First-principles data

We ran TASK on NaLiZnS2 in P3m1 (+0.75% biaxial strain in the (0001) plane) and found that its average electron effective mass is 0.29 mₑ.

We ran BEEF-vdW on tetragonal MgLa2 in I4/mmm, no. 139 (at 3 GPa) and found that its theoretical energy band gap is 0.00 eV.